## Si(111) with an on-top Cl monolayer (one per top Si) in which F replaces Cl at an areal density of 2.6 nm⁻², recoil ejection of SiF from the surface, single trajectory, recoil energy 7.731 eV, whole SiF group kicked along the outward surface normal, 3 Si–Si bonds to the surface, group's Si atom 2.06 Å below the topmost atom, 1.15 nm² cell, 0 K
r²SCAN molecular dynamics results
force pulling the SiF back (at 9.38 fs): 3.32 eV/Å
force pulling the SiF back (at 19.9 fs): 4.54 eV/Å
force pulling the SiF back (at 33.34 fs): 2.20 eV/Å
force pulling the SiF back (at 49.5 fs): 0.69 eV/Å
force pulling the SiF back (at 67.37 fs): 0.77 eV/Å
force pulling the SiF back (at 86.85 fs): 0.57 eV/Å